| Compound | Space group | Method | Remark | Enthalpy of formation [eV per atom] | experimental value |
|---|---|---|---|---|---|
| TaVS5 | I4mm | MACE-MPA-0 (machine-learned potential) | - | -0.4 | - |
| Cr₄Ir₂O₉F₂ | C2/m | PBE+U | - | -1.4 | - |
| Cd₂SbI | R3̄m | MACE-MPA-0 (machine-learned potential) | - | -0.2 | - |
| Al₂PAs | R3m | GGA-PBE | doubtful: it includes the strain energy of another functional's geometry | -0.6 | - |
| MgCo6Ga6 | P6/mmm | GGA-PBE | - | -0.2 | - |
| SnSi2GeO8 | P-4m2 | GGA-PBEsol | - | -2.0 | - |
| W₃Zr₅Si₆Ge₂ | Pmm2 | GGA-PBEsol | - | -0.3 | - |
| GeSc₂Te₄ | Cccm | RPBE | doubtful: it includes the strain energy of another functional's geometry | -0.8 | - |
| YAH (YAlO₃) | - | r²SCAN | - | -3.6 | YAlO3 (perovskite, Pnma): formation enthalpy = -1813.4 kJ/mol, or -3.7589 eV/atom (298 K) |
| GaAlBN₃ | Amm2 | LDA | doubtful: it includes the strain energy of another functional's geometry | -0.8 | - |
| Fe3Ag | Pm-3m | r²SCAN | - | 0.3 | - |
| HfSiC2 | P3m1 | PET-OMat-S (machine-learned potential) | - | -0.1 | - |
| RuPd2Ni3Si3 | Amm2 | r²SCAN | doubtful: it includes the strain energy of another functional's geometry | -0.6 | - |
| IrNiSi | F4̄3m | LDA | - | 0.0 | - |
| Ta3NbC4 | Pmm2 | PET-OMat-S (machine-learned potential) | - | -0.2 | - |
| Mg2HgIn2Pb | Pm | GGA-PBEsol | - | -0.1 | - |
| Sc₂InAlN₄ | C2/m | GGA-PBE | - | -1.1 | - |
| SiGe3 | Cmcm | PET-OMat-S (machine-learned potential) | - | 0.0 | - |
| BaMgHfTiO₆ | F4̄3m | MACE-MPA-0+D3(BJ) (machine-learned potential) | - | -3.1 | - |
| Mn₂Pt₃Ni₃ | P4mm | LDA | doubtful: it includes the strain energy of another functional's geometry | -0.1 | - |
| SnSi2C3 | P3m1 | rVV10 | - | 0.6 | - |
| FeTeSe | Pmn2₁ | AM05 | doubtful: it includes the strain energy of another functional's geometry | -0.3 | - |
| 2H-AgInO₂ | P6₃/mmc | r²SCAN | doubtful: it includes the strain energy of another functional's geometry | -1.3 | - |
| Li₄Ag₂ZnGe | R3m | GGA-PBE | doubtful: it includes the strain energy of another functional's geometry | -0.3 | - |